DFT results

Calculations on FePd4CuGa2 (P4/mmm) with DFT (r2SCAN) yield a largest spin moment within a sphere of 3.23 μB.
With DFT (r2SCAN), we obtain for SrCuAu2 (R-3m) a unscreened plasma energy of free electrons of 4.90 eV, a least unscreened plasma energy over polarisations of 2.79 eV, a lowest plasmon of 7.29 eV, a plasmonic quality −ε1/ε2 at 633 nm of 1.0, a sunlight absorbed by an opaque piece of 38 % and a daylight through a 10 nm film of 44 %.
Calculations on MoRuB (Pnma) with DFT (r2SCAN) yield a resistivity times mean free path along worst axis of 34.4 ×10⁻¹⁶ Ω m².
Calculations on Nb2V2W3 (C2/m) with DFT (r2SCAN) yield a states at the Fermi level per eV per atom of its element (Nb 4d) of 0.62, a states at the Fermi level per eV per atom of its element (V 3d) of 1.31 and a states at the Fermi level per eV per atom of its element (W 5d) of 0.54.
With DFT (r2SCAN), we obtain for Sc5Ge2Te2 (Cmce) an electrons per atom (filled shells, Sc 3d) of 2.0, a band centre from the Fermi level (filled shells, Sc 3d) of -2.13 eV, an electrons per atom (filled shells, Ge 4s) of 1.4, a band centre from the Fermi level (filled shells, Ge 4s) of -8.99 eV, an electrons per atom (filled shells, Ge 4p) of 3.3 and a band centre from the Fermi level (filled shells, Ge 4p) of -2.77 eV.
Calculations on Sr2Pd4AgGe3 (P-4m2) with DFT (r2SCAN) yield a permittivity at 633 nm (ε1) of -8.6 and a permittivity at 633 nm (ε2) of 10.
Calculations on C13H12O6 (P2_1) with r2SCAN+rVV10 yield an electrons per atom (filled shells, C 2p) of 2.6, a band centre from the valence band top (filled shells, C 2p) of -4.99 eV, an electrons per atom (filled shells, H 1s) of 0.7, a band centre from the valence band top (filled shells, H 1s) of -5.44 eV, an electrons per atom (filled shells, O 2p) of 4.5 and a band centre from the valence band top (filled shells, O 2p) of -4.14 eV.
With DFT (r2SCAN), we obtain for TiVGeC (P6_3mc) a volume of 12 Å³/atom.
Calculations on Sr2AgSi (R3m) with r2SCAN+rVV10 yield a nearest neighbours (Ag–Si) of 2.58 Å, a nearest neighbours (Sr–Si) of 3.26 Å and a nearest neighbours (Sr–Ag) of 3.27 Å.
Calculations on Ni9RuAl2 (P4/mmm) with DFT (r2SCAN) yield a log moment slope with log volume of 1.30 and a hydrostatic bulk modulus of 207 GPa.
Calculations on NdCo2As2 (I4/mmm) with DFT (r2SCAN) yield an absorption of a small sphere in water (400 to 700 nm) of 17 μm²/μm³ and an absorption of a small sphere in water (700 to 1350 nm) of 6.3 μm²/μm³.
With r2SCAN+rVV10 shifted to the HSE06 gap, we obtain for AgI2 (P-1) a refractive index at 589 nm (at 50° from b) of 4.53, a refractive index at 589 nm (at 42° from b) of 2.22 and a refractive index at 589 nm (at 35° from a) of 2.42.